Calculated properties

## LiAlCo4Se8 [F-43m]
GGA-PBEsol results
unit-cell parameter a: 10.06 Å